Simulation summary

1. Nb₄MoSi₃C₈ [P3m1, #156]: PET-OMat-S (machine-learned potential) shear modulus (Hill average) 56.41 GPa, Young's modulus (Hill average) 153.8 GPa, elastic constant C11 288.1 GPa, elastic constant C12 122.2 GPa, elastic constant C13 124.1 GPa, elastic constant C33 375.1 GPa
2. MgCdSe₂ [P3m1, #156]: PBEsol (remark: without LO-TO splitting) highest zone-center phonon 270 cm⁻¹
3. NbCo₇ [Fm3̄m, #225]: PET-OMat-S (machine-learned potential) formation energy 0.03 eV per atom
4. ZrNbC₂ [P6̄m2, #187], at 5 GPa: r²SCAN volume 11.8 Å³ per atom
5. Rh3PtCu4 [P2/m], at 4 GPa: BLYP computed band gap 0.00 eV
6. PbCdSn4S6 [P2/m], at 6 GPa: r²SCAN longest distance from S to its first shell of neighbours 2.913 Å, change in volume -8.251 %
7. Cs₂SI₂Br₄ [I4/mmm, #139]: PBEsol formation energy -0.99 eV per atom
8. LuInS₃ [Cmc2₁, #36]: BLYP+D3(BJ) (remark: doubtful: it includes the strain energy of another functional's geometry) formation energy -1.55 eV per atom
9. Co₃Ni₃Cu [Cm, #8], on the lattice of Co3Pt3Cu: HISS magnetic moment 1.35 μB per atom
10. TaVTi₂Se₈ [P1̄, #2]: PBEsol+DMFT largest lasting moment of a d shell in the paramagnet 1.571 μB, largest instantaneous moment of a d shell 2.241 μB, mass enhancement of the quasiparticles 2.179
11. LiRhSi₂ [P2₁/m, #11], on the lattice of MgRhSi2: PBEsol mean distance to the nearest neighbour 2.473 Å, mean distance from the Li site to its 13 nearest neighbours 3.019 Å
12. Pt3PdNi4 [Pmm2]: r²SCAN magnetic moment 0.60 μB per atom